Calculated properties

* In$_{3}$Al$_{2}$GaS$_{3}$Se$_{3}$ (Cm): optB88-vdW (remark: doubtful: it includes the strain energy of another functional's geometry) enthalpy of mixing ΔH$_{mix}$ from the P3m1 end members InGaSSe and InAlSSe -3.746 meV atom⁻¹